Crystal & Space group & Method & Formation energy per atom [eV per atom] \\
\hline
CoCsO2 & #216 & r2SCAN+U & -1.33 \\
Al3Ni2Sc3 & #63 & PBE & -0.54 \\
NiScSi & #62 & r2SCAN & -0.91 \\
Bi5Dy3Ti & #193 & r2SCAN+rVV10 & -0.76 \\
FeNaS2 & #1 & r2SCAN+rVV10 & -0.83 \\
Cu9Li5S9 & #160 & PBEsol & -0.54 \\
AgCoF6Li & #7 & r2SCAN & -2.10 \\
F7InNa2Ni & #74 & r2SCAN & -2.74 \\